DFT results

Σ5 (210)[001] symmetric tilt coincidence-site-lattice boundary in CsCl-type RuAl with Mn occupying the Al site, replacing the most tightly squeezed aluminum atom, one solute atom for every 1.19 nm² by r2SCAN meta-GGA (remark: not checked against measurements) => segregation energy from substitutional solution in the RuAl bulk (negative when the solute is bound) 0.61 eV